SiMe3(NMe2) adsorbed on α-quartz SiO2(10-10) with 7.6 vicinal silanols per nm², coverage 0.76 per nm², reacted: SiC5H16N (with H from the surface, unbound) | ωB97M-V//r2SCAN+rVV10 (remark: the same calculation in r2SCAN+rVV10 missed its lab check; other products may be lower) | reactive adsorption energy from the gas (negative if exothermic) -0.96 eV
MoO2Cl2 on H-covered GaN(0001) where H occupies 3/4 of the top-layer Ga atoms, coverage 0.95 per nm², reacted: MoO2HCl2 (with H from the surface, on Ga and H) | ωB97M-V//r2SCAN+rVV10 (remark: not checked against measurements; the slab has an unscreened polarization field; other products may be lower) | reactive adsorption energy from the gas (negative if exothermic) -2.68 eV
SiH2I2 adsorbed on hydroxylated bixbyite In2O3(111), with 3.4 bridging OH per nm², coverage 0.56 per nm², reacted: split into SiH2 (on O) and 2 × I (on In), 2 I-Si bonds opened | ωB97M-V//r2SCAN+rVV10 (remark: not checked against measurements; other products may be lower) | reactive adsorption energy from the gas (negative if exothermic) -3.97 eV
trisilylamine adsorbed on Ge(100)-(2×1), with one OH and one H on each dimer, and every OH on the same side of the row, coverage 0.78 per nm², reacted: split into Si3NOH9 (with OH from the surface, unbound) and H (on Ge), 1 Si-H bond opened | RPBE-D3//r2SCAN+rVV10 (remark: not checked against measurements; other products may be lower) | reactive adsorption energy from the gas (negative if exothermic) -1.35 eV
ZnEt2 adsorbed on bare anatase TiO2(001), coverage 0.78 per nm², reacted: split into ZnC2H5 (on O and Ti) and C2H5 (on Ti), 1 Zn-C bond opened | rev-vdW-DF2//r2SCAN+rVV10 (remark: not checked against measurements; the real surface's reconstruction is left out; the surface is metastable, as it has a lower form; other products may be lower) | reactive adsorption energy from the gas (negative if exothermic) -1.57 eV
OH adsorbed on AlN(0001), with OH on three in four of the top Al atoms and H2O on the rest, coverage 1.00 per nm², reacted: OH2 (with H from the surface, unbound) | rev-vdW-DF2//r2SCAN+rVV10 (remark: not checked against measurements; the slab has an unscreened polarization field; the surface is metastable, as it has a lower form) | reactive adsorption energy from the gas (negative if exothermic) -1.07 eV
WCl6 adsorbed on Si(100)-(2×1) with one OH and one H per dimer, all OH on the same side of the row, coverage 0.85 per nm², reacted: WHCl6 (with H from the surface, on Si) | rev-vdW-DF2//r2SCAN+rVV10 (remark: not checked against measurements; the surface is metastable, as it has a lower form; other products may be lower) | reactive adsorption energy from the gas (negative if exothermic) -0.75 eV
NF3 on clean monoclinic HfO2(001), coverage 0.95 per nm², reacted: split into N (on O) and 3 × F (on Hf), 3 F-N bonds opened | ωB97M-V//r2SCAN+rVV10 (remark: not checked against measurements; the surface is metastable, as it has a lower form; other products may be lower) | reactive adsorption energy from the gas (negative if exothermic) -8.67 eV